Computed values

- HgPbS2 (P-4m2), 2 GPa: rVV10 computed E_gap 0.3 eV
- YBi3O4Se2 (Amm2), +1% (001) biaxial strain, out-of-plane dimension fixed: HSE06 hybrid DFT computed E_gap 2.0 eV
- MgRuO4 (Pnc2), biaxially strained by +0.8% in the (001) plane: r2SCAN meta-GGA computed E_gap 0.0 eV
- potassium hexafluoropalladate(IV) (P-3m1): HLE16 computed E_gap 2.0 eV